When a surface Hf atom (bonded to 6 O, and to O of the adsorbate; 1.5 Å below the adsorbate-free surface's top heavy atom) beside the adsorbed product of the step O-MoCl4* + H2O → O-MoCl3(OH)* + HCl (earlier: MoCl5 binds at O-H and loses Cl as HCl) on hydroxyl-covered monoclinic HfO<sub>2</sub>(-111) with OH densities of 2.3 nm⁻² (terminal) and 2.3 nm⁻² (bridging) (adsorbate coverage of 0.76 per nm²) is calculated with PBEsol ΔSCF on r²SCAN+rVV10 geometries (remark: its lab check passed, but had no case like this; its calibration, in a metal, may not carry over; the product may have lower forms; less sure for a transition metal in a compound), the Hf 4f7/2 BE (vs. E<sub>vac</sub> of the adsorbate-free surface, one-point calibration to experiment) is 21.25 eV.